Compound & Theory & log10 gate leakage [A/cm²] \\
\hline
TiN on 2.61 nm HfO2 and 0.4 nm SiO2, oxygen plane with 2 N, contact plane with 4 Ir & Tsu-Esaki tunnelling with the PBEsol/HSE06 barrier and PBEsol band mass & -7.03 \\
HfN/HfO$_2$(1.8 nm)/SiO$_2$(0.7 nm) MOS structure whose oxygen plane contains 1 N & Tsu-Esaki tunnelling with the PBEsol/HSE06 barrier and PBEsol band mass & -1.12 \\
TiC-gated stack (high-k: 2.5 nm HfO$_2$, IL: 0.7 nm SiO$_2$) incorporating 2 N (O plane) and 4 Ga (contact plane) & Tsu-Esaki tunnelling with the PBEsol/HSE06 barrier and PBEsol band mass & -7.51 \\